{"compound": "AgAlSnSe4", "space_group": "I-4", "system": "elements: metals", "method": "r2SCAN", "energy of the cheapest swap of two unlike atoms [eV]": 0.25}
{"compound": "Cu2BeGeTe4", "space_group": "I-4, no. 82", "method": "r2SCAN", "energy of the cheapest swap of two unlike atoms [eV]": 0.32}
{"compound": "AgGaGeSe4", "space_group": "I-4, no. 82", "system": "elements: metals", "method": "r²SCAN+rVV10", "energy of the cheapest swap of two unlike atoms [eV]": 0.35}
{"compound": "tetragonal scheelite BiVO4", "method": "r2SCAN", "energy of the cheapest swap of two unlike atoms [eV]": 2.56}
{"compound": "FeCo5Ga2", "space_group": "P4/mmm", "system": "elements: metals", "method": "r2SCAN", "energy of the cheapest swap of two unlike atoms [eV]": 0.03}
{"compound": "ordered Mg0.5Cd0.5GeP2", "space_group": "I-4, no. 82", "method": "r²SCAN+rVV10", "energy of the cheapest swap of two unlike atoms [eV]": 0.02}
{"compound": "Sb3AsTe6", "space_group": "R3m, no. 160", "system": "elements: metals", "method": "r2SCAN", "energy of the cheapest swap of two unlike atoms [eV]": -0.04}
{"compound": "Ta2Te", "space_group": "P4/nmm, no. 129", "method": "r²SCAN+rVV10", "energy of the cheapest swap of two unlike atoms [eV]": 3.69}
{"compound": "MnPt2Al4", "space_group": "P4/mmm, no. 123", "system": "elements: metals", "method": "r2SCAN", "energy of the cheapest swap of two unlike atoms [eV]": 1.64}
{"compound": "Mn5Al", "space_group": "Cmmm", "method": "r2SCAN", "energy of the cheapest swap of two unlike atoms [eV]": 0.34}
{"compound": "LiY3Al2", "space_group": "P-3m1, no. 164", "system": "elements: metals", "method": "r2SCAN", "energy of the cheapest swap of two unlike atoms [eV]": 0.32}
{"compound": "HfNbN3", "space_group": "Pnma, no. 62", "method": "HSE06", "energy of the cheapest swap of two unlike atoms [eV]": 0.54}
{"compound": "ZrFeGe2", "space_group": "Pbam, no. 55", "method": "r2SCAN", "energy of the cheapest swap of two unlike atoms [eV]": 2.11}
{"compound": "VCoGe", "space_group": "Pnma, no. 62", "method": "r2SCAN", "energy of the cheapest swap of two unlike atoms [eV]": 1.83}
{"compound": "FeCo3Ge", "space_group": "Cmcm, no. 63", "method": "r2SCAN", "energy of the cheapest swap of two unlike atoms [eV]": 0.46}
{"compound": "Nb2MnFe3", "space_group": "P63/mmc, no. 194", "method": "r2SCAN", "energy of the cheapest swap of two unlike atoms [eV]": 0.16}